## ScTi5N6 (space group C2/m, monoclinic), C_N defect (site 2 of 2), 1 of 24 replaced
PET-OMat-S (machine-learned potential) results
substitution energy: 1.8 eV

## CoCr2Se4 (space group C2/m, monoclinic)
PBEsol results
min. internuclear distance: 2.416 angstrom

## SrPb2SnO (space group P4/mmm, tetragonal)
SevenNet-l3i5 (machine-learned potential) results
V/N: 27 Å3/atom

## CaAuAgIn (space group F-43m, cubic), Ag_In[0] defect, supercell of 32 atoms
r2SCAN results
density of states within about 0.4 eV of the Fermi energy: 0.361 states/eV per atom

## WCr4 (space group I4/m, tetragonal), O_i[0] defect, 25-atom simulation cell, W-rich chemical potentials
PBEsol results
defect formation enthalpy ΔHf: -0.9 eV

## YZnIn2 (space group P4/mmm, tetragonal)
r2SCAN results
lattice parameter a: 4.465 angstrom
c-axis length: 4.487 angstrom

## Y2RuIn3(10-10) slab (space group P63/mmc, hexagonal), 10.0 Å thick film
LDA results
calculated band-gap energy: 0.0 eV

## Li3AcBi2(11-20) slab (space group P-3m1, trigonal), 7.1 Å thick film
PET-MAD-S 1.6 (machine-learned potential) results
surface energy per unit area: 0.7 J m⁻²

## SrHfP2 (space group R3m), (11-20) surface, 9.6 Å film
HISS results
calculated Eg^dir: 0.617 eV

## Zr2NiGe2 (space group C2/m, monoclinic), Cu_Ni defect, 1 of 6 replaced
LDA results
remark: doubtful: it includes the strain energy of another functional's geometry
substitution energy: 0.6 eV

## SrAu2Ga (space group P63/mmc, hexagonal)
PBEsol results
C33: 62.65 GPa
C44: 24.48 GPa
VRH Poisson's ratio: 0.310
longitudinal sound velocity vl (polycrystalline): 3.072 km s⁻¹
shear sound speed (polycrystalline): 1.611 km s⁻¹
Debye temperature from elastic wave velocities: 189.1 K

## Hf3TiVN5 (space group R3m), neutral V vacancy, 40-atom cell
SG4 results
density of states within about 0.4 eV of the Fermi energy: 0.392 states/eV per atom